Computed values

Crystal	Symmetry	System	Method	Remark	Result	observed
one Y adatom on a bare (001)-oriented surface of the tetragonal W2N polymorph with the β-Mo2N crystal structure	-	-	RPBE	the same calculation in r2SCAN+rVV10 missed its lab check on barriers; the surface is metastable, as it has a lower form	lowest hopping diffusion barrier 0.714 eV	-
cobalt metal(10-11)	P63/mmc, No. 194	unreconstructed, terrace ending in a close pair of planes	DFT (PBEsol)	not checked against measurements	surface energy γ 2.85 J/m^2	Co (Fm-3m): mean surface energy 1.95 J/m² (solid-vapour, near melting point)
amorphous In-Ga-Zn oxide (In:Ga:Zn = 1:2:1)	-	O atom (neighbours Ga at 1.83 Å (which has 4 O), Zn at 1.97 Å (5 O), In at 2.05 Å (5 O); 3.6 Å from the defect) at an O vacancy (charge 0; the missing O was bonded to 2 Ga and 2 Zn; nearest metals Ga at 1.3 Å, Zn at 1.8 Å, Zn at 2.0 Å, Ga at 2.4 Å and Ga at 3.2 Å), 1 eV broadening, energy scale calibrated to ZnO's measured peak	LAK with a full core hole on r2SCAN geometries	such values missed their lab check; a learned potential made the glass; includes a lasting rearrangement of the glass	O K-edge onset energy (σ = 0.25 Mb) 532.23 eV; spectral centroid Ec of the oxygen K-edge absorption in the range 528 to 548 eV 538.41 eV; E_peak (O K-edge XAS, peak 1 of 4) 533.7 eV; energy of the 2nd of 4 maxima in the oxygen K-edge X-ray absorption spectrum 536.7 eV; O K-edge XAS peak energy E_peak (3rd of 4) 540.3 eV; energy of the 4th of 4 peaks in the oxygen K-edge X-ray absorption spectrum 546.2 eV	-
Ni(CH2CHCH2)2/NiSi2(111) (Si termination, N(CH3)2 precoverage 2.6 nm⁻²)	-	1.15 nm² cell	rev-vdW-DF2	-	net charge of the adsorbed species by Bader analysis -1.23 e; adsorption-induced work function change -0.20 eV; largest harmonic frequency of the adsorbed species 3104 cm-1	-